Crystal, Space group, Case, Theory, Result
Pb4Sb2Te2S5, R-3m, -, HSE06, calculated bandgap 0.6 eV
MgGa2SnAs4(1 0 2) surface, I-42m, -, RPBE, H adsorption energy (RPBE) -0.03 eV
Zr4N5, C2/m, interstitial H (H_{i}), r²SCAN, change in total magnetization of the cell upon insertion of one H atom 0.00 μ_B
Cd3BeTe4, I-42m, -, DD-r²SCANH with spin-orbit coupling, calculated bandgap 2.1 eV
Zr2Tc3Si4, C2/c, -, r²SCAN, G-modulus 114 GPa; Young's modulus of elasticity 288 GPa
Y3N2, Fddd, -, r²SCAN+D4, formation energy per atom -1.6 eV per atom
In4Sn3O12, P-1, Ga atom occupying a Sn lattice site (Ga_{Sn}), "r²SCAN, against HSE06's band edges", donor ionization energy ΔE_D from the conduction band edge 1.35 eV; acceptor level position above E_v 1.41 eV; deepest defect level measured from the nearest band edge 1.35 eV
LiAg7, P4/mmm, -, r²SCAN, calculated bandgap 0.0 eV
RaCoO2(1 1 0) surface, Cmcm, slab: large, RPBE, O adsorption energy (RPBE) 0.85 eV
Zr2Ni2As3, C2/m, -, r²SCAN, magnetization M 0.0 Bohr magnetons per atom
half-Heusler TiNiSb, -, -, r²SCAN, bulk modulus B 132 GPa
Mg3Hg2Se5, I-4m2, -, DD-RSH-CAM with spin-orbit coupling, "calculated DD-RSH-CAM direct–fundamental gap difference E_g,dir − E_g 0.00 eV"